Crystal; Space group; Case; Method; Electronic density of states near the Fermi level (within about 0.2 eV) [states/eV per atom]; Spin polarization around the Fermi energy [%]; Maximum site-projected spin moment [μB]; E_strained − E_unstrained [meV/atom]; Shearing stress [GPa]
CoFe6Ni; Cmmm; shear strain of +2.25% between the [010] and [100] directions; GGA-PBEsol; 1.002; -5.58; 2.443; 2.329; 3.102